First-principles data

| Formula | Functional | Remark | Result |
|---|---|---|---|
| In2Se3-tet/SnSb₂Te₄ van der Waals heterostructure | r²SCAN+rVV10 with HSE06 band edges | this method failed a lab check: barrier for holes | valence band offset of the bottom layer with respect to the top layer 0.490 eV |
| Cr₂AlC(0001)/NaScO₂(101̄4) junction, lattice match 2 | r²SCAN+rVV10 | - | shortest film–substrate distance 2.15 Å; dipole-induced potential shift at the interface 2.87 eV |